DFT results

Within HSE06+D3(BJ), a two-dimensional crystal of monoclinic NpSeO5 in P21/m, #11 (2 layers) (remark: doubtful: the result may owe much to the strain of another method's geometry) is found to have an ionisation energy of 7.91 eV.
The (100) surface of tetragonal AuAg2Sn in I-4m2, #119 (4.3 Å film) was studied in HISS (remark: doubtful), where its electron work function equals 4.32 eV.
A neutral Zr vacancy in Zr2TaGe2 in P4/mbm (40-atom cell, from the pure elements) was studied in r²SCAN, where its formation enthalpy equals 4.15 eV.
NaLi2Ca6N3Te3 in C2/m was studied in AM05 (remark: doubtful: it includes the strain energy of another functional's geometry), where its E_mix (ref. LiCa2NTe and NaCa2NTe, both P4/mmm) equals 0.544 meV atom⁻¹.